amorphous In-Ga-Zn oxide (In:Ga:Zn = 1:1:2), metal atom (of those within 4 Å) whose 1s level changes most at interstitial H (charge +1); LAK ΔSCF on r2SCAN geometries (remark: not checked against measurements; a learned potential made the glass; without the cell's charged background, about 0.2 eV higher per unit of positive charge); Ga 2p binding energy minus its mean value in the defect-free film (averaged over 7 Ga sites): 0.13 eV; lowest shift in Ga 2p core-electron binding energy (ΔCEBE) among 7 gallium sites, measured from the gallium mean in the defect-free film: -0.29 eV; Ga 2p core-level shift (CLS) from the mean Ga 2p BE of the defect-free film, maximum across the 7 sites that are Ga: 0.27 eV
zinc-blende InP (F-43m), Au on In's site, neutral, 2 unpaired electrons, 1e20 defects/cm³; PBEsol (partly with r2SCAN force constants) + T-matrix and Boltzmann transport (remark: the same calculation in r2SCAN missed its lab check; leaves out scattering by the defect's spin or reorientation; from a small supercell, whose images affect the defect strongly; sensitive to a small gap between the defect's levels); average phonon-defect scattering rate at 0.5 THz due to the mass difference only: 0.034 ns⁻¹; average phonon-defect scattering rate at 1 THz due to the mass difference only: 1.2 ns⁻¹; average phonon-defect scattering rate at 1.5 THz due to the mass difference only: 33 ns⁻¹; average phonon-defect scattering rate at 2 THz due to the mass difference only: 15 ns⁻¹; average phonon-defect scattering rate at 3 THz due to the mass difference only: 2.1 ns⁻¹
the W adatom on bcc W(310), in a larger cell of 156 sites, ideal cut; RPBE (remark: the same calculation in r2SCAN missed its lab check); Em∥, migration barrier in the [001] direction: 1.90 eV; energy barrier to migration at right angles to [001]: 2.77 eV
Cu at the symmetric [12̄10] tilt grain boundary with (101̄2) boundary plane in hcp Ru, one solute atom per 0.69 nm²; r2SCAN (remark: not checked against measurements); E(solute at its most stable site on either fracture surface) − E(solute on a substitutional site in bulk Ru): -1.29 eV